crystal; symmetry; system; functional; remark; result
neptunyl difluoride (NpO2F2); -; sheet, parallel-stacked bilayer, O on top of F; HSE; -; E_vac − E_VBM 9.62 eV
WMoRh2; P4/mmm; -; WC; doubtful: it includes the strain energy of another functional's geometry; formation enthalpy -0.18 eV atom⁻¹